the study of a defect (r2SCAN, along one configuration coordinate) run on BaGa(BO3)F2 in P63/m, Mg on Ga's site finished: defect emission linewidth (FWHM) at T = 300 K = 0.87 eV, Huang-Rhys factor of the defect = 18.7
the study of a defect (r2SCAN+rVV10, along one configuration coordinate) run on CuAu-I InAlAs2, Cu_{Al} finished: defect emission linewidth (FWHM) at T = 300 K = 0.20 eV, Huang-Rhys factor of the defect = 4.9
the study of a defect (r2SCAN, along one configuration coordinate) run on Cd4ZnS5 in R3m, As_{S} finished: defect emission linewidth (FWHM) at T = 300 K = 0.35 eV, Huang-Rhys factor of the defect = 15.5
the study of a defect (r2SCAN, along one configuration coordinate) run on chalcopyrite MgGeP2, Cr_{Ge} finished: defect emission linewidth (FWHM) at T = 300 K = 0.27 eV, Huang-Rhys factor of the defect = 7.1
the study of a defect (r2SCAN, along one configuration coordinate) run on CaZnOS in P63mc, Pb_{Ca} finished: defect emission linewidth (FWHM) at T = 300 K = 0.47 eV, Huang-Rhys factor of the defect = 10.8
the study of a defect (r2SCAN+rVV10, along one configuration coordinate) run on Ge4SiSe6 in Cc, Hg_{Si} finished: defect emission linewidth (FWHM) at T = 300 K = 0.38 eV, Huang-Rhys factor of the defect = 30.2
the study of a defect (r2SCAN, along one configuration coordinate) run on zincblende AlP, Co_{Al} finished: defect emission linewidth (FWHM) at T = 300 K = 0.30 eV, Huang-Rhys factor of the defect = 5.5
the study of a defect (r2SCAN, along one configuration coordinate) run on ferroelectric orthorhombic ZrO2, Ti_{Zr} finished: defect emission linewidth (FWHM) at T = 300 K = 0.64 eV, Huang-Rhys factor of the defect = 12.4